Calculated properties

Formula & Space group & Theory & Remark & Magnetic moment [Bohr magnetons per atom] \\
\hline
CrNaRbO₄ & Cmcm, No. 63 & r2SCAN+rVV10 & - & 0.00 \\
Sr2MgAl3 & R-3m & r²SCAN & - & 0.00 \\
AgAsS₂ & Cmc2₁, No. 36 & r2SCAN+rVV10 & - & 0.00 \\
K₂Se & Pnma, No. 62 & r²SCAN & - & 0.00 \\
PdNiSc₂ & Fm-3m, No. 225 & r²SCAN & - & 0.00 \\
Ag₂BaGe₂ & I4/mmm, No. 139 & PBEsol & - & 0.00 \\
ScOI & P4/nmm, No. 129 & HSE06+D3 & - & 0.00 \\
ScCoGe & P-62m & r²SCAN & the magnetic order is undecided & 0.00 \\
GaLa₃ & Pm-3m, No. 221 & r2SCANh & - & 0.00 \\
Al₂SrO₄ & I-4, No. 82 & r²SCAN & - & 0.00 \\
ZnNiLi & Imm2, No. 44 & PBEsol & - & 0.00 \\
HgO₂ & Pnnm, No. 58 & r²SCAN & - & 0.00 \\
TiFeS & F-43m, No. 216 & HSE06 & - & 0.00 \\
SnGd₂S₂Br₄ & P-3m1, No. 164 & r2SCAN+rVV10 & - & 0.00 \\
tetragonal ZrO₂ & - & r²SCAN & - & 0.00 \\
La₂C₂Cl & C2/c, No. 15 & r2SCAN+rVV10 & - & 0.00 \\
Li2CaSiTe4 & I-42m & r²SCAN & - & 0.00 \\
Ag₂Pd₂Lu₃La₂ & I4mm, No. 107 & r²SCAN & the magnetic order is undecided & 0.00 \\
Sc₂LiO₃ & Immm, No. 71 & r²SCAN & - & 0.00 \\
alpha-YSF & P4/nmm, No. 129 & optB86b-vdW & - & 0.00 \\
RbH2IBr2 & Cm & r²SCAN & - & 0.00 \\
CuYBaTe₃ & Cmcm, No. 63 & HSE06 & - & 0.00 \\
CuMnLi₃As₂ & Pmm2, No. 25 & r²SCAN & - & 0.00 \\
Pb₃Ba & Pm-3m, No. 221 & r²SCAN & - & 0.00 \\